* reduced-density amorphous InGaZnO4 (ρ = 5.24 g cm⁻³), Zn atom (bonded to 4 O; 3.20 Å from the defect) at an O vacancy (charge +2; the missing O was bonded to 1 In, 1 Ga and 1 Zn; nearest metals In at 2.2 Å, Zn at 2.7 Å, Ga at 2.8 Å, Zn at 3.0 Å and Zn at 3.2 Å): HSE06 on r2SCAN geometries (remark: such values missed their lab check; a learned potential made the glass) quadrupole coupling C_Q of ⁶⁷Zn 21.6 MHz